Computed values

Task: estimate the HISS result for In₇AsSb₆ [Cm].
Answer: density of states N(E) averaged over approximately EF ± 0.4 eV 0.044 states/eV per atom

Q: What does r2SCAN+rVV10 give for Al substituting for Ga (next to 4 Co and 4 Fe) in FeCo3Ga4 [P4/mmm] (12.5% Al) (remark: doubtful: it relaxed to a cell whose proportions differ from the given one's by over 8%)?
A: The density of states N(E) averaged over approximately EF ± 0.4 eV is 0.471 states/eV per atom, the spin polarisation near the Fermi level is -11.62 %, the net spin magnetisation per cell is 5.793 μ_B and the maximum spin magnetic moment on a single atom is 2.572 μ_B.

Q: What does SevenNet-l3i5 (machine-learned potential) give for a Cr atom occupying a Mo lattice site in Chevrel-phase SrMo₆Se₈ (1 out of 12)?
A: The substitutional energy is 0.37 eV.

Q: What does PBEsol give for a sheet of TiS2?
A: The work function φ is 5.76 eV.